{"compound": "alpha-cristobalite SiO2 (101) surface carrying 4.9 × 10¹⁴ NH2/cm²", "system": "band of the rock of CH3 bonded to Si (the highest in wavenumber of 3 such; 3 modes per cell) at the reacting site after the step N-H* + SiMe3(NMe2) → N-SiMe3* + HNMe2, lateral cell size 1.6 nm²", "method": "rev-vdW-DF2", "remark": "not checked against measurements; one of several forms of this termination; the product may have lower forms", "IR intensity per cell with the field normal to the surface [km/mol]": 43}
{"compound": "otherwise H-covered Si(001)-2×1", "system": "band of the Ge-H stretch of GeH bonded to Cl and two Si (one mode per cell) at the reacting site before the step Cl* + H* → HCl(g) (with one atom from each of two neighbouring top atoms that aren't dimerised (GeH-Cl and GeH-H); each site atom also has an outer H), 2.4 nm² cell", "method": "rev-vdW-DF2", "remark": "not checked against measurements", "IR intensity per cell with the field normal to the surface [km/mol]": 0.2}